Calculated properties

Crystal	Space group	Case	Functional	Calculated electronic band gap [eV]
Y5O7	C2/m	+3% [010] uniaxial strain	HSE06 hybrid DFT	0.0